First-principles data

With B3LYP-D4/C-PCM, we obtain for the intermediate in the aqueous cleavage of the In-P bond of In(OH)2(H2O)-PH2 (a cluster model of InP) by OH⁻ (1 further explicit water, etchant at 1 mol/L, hydrolysis; at this point: with the bond broken and no new group other than water on the metal) an indium–phosphorus separation along the bond to the leaving group of 4.447 Å.